InGaZnO4, recoiling O atom, layered, Ga/Zn-ordered structure, axes b < a < c, bonded to 3 In and 1 Zn, 182-atom cell at 0 K, kicked along [0.04 1 0.49], 31° from pointing at a bonded neighbour, on a line that passes 1.1 Å from the O atom 2.6 Å ahead, one trajectory after a recoil of 20.6 eV; r²SCAN molecular dynamics (remark: may be off, as a trajectory didn't conserve energy well); kinetic energy of the primary knock-on atom at 2.85 fs: 18.90 eV; kinetic energy of the primary knock-on atom at 4.29 fs: 16.31 eV; kinetic energy of the primary knock-on atom at 5.77 fs: 12.51 eV; kinetic energy of the primary knock-on atom at 8.19 fs: 8.06 eV; kinetic energy of the primary knock-on atom at 12.29 fs: 8.35 eV; kinetic energy of the primary knock-on atom at 19.16 fs: 5.12 eV
AlAs (space group F-43m), recoiling As atom, bonded to 4 Al, 144-atom cell at 0 K, kicked along [0.32 -0.48 1], 26° from pointing at a bonded neighbour, on a line that passes 1.1 Å from the Al atom 2.2 Å ahead, one trajectory after a recoil of 18.8 eV; r²SCAN molecular dynamics; kinetic energy of the primary knock-on atom at 676.29 fs: 0.75 eV; kinetic energy of the primary knock-on atom at 1012.3 fs: 0.05 eV